We ran r2SCAN+rVV10 on Si1 Te4 Tl2 Zn1 [I-42m, tetragonal] and found that its cell volume per atom is 30.2 Å³/atom.
We ran r2SCAN on Mn(NH3)S [P21/m] and found that its cell volume per atom is 13.6 Å³/atom.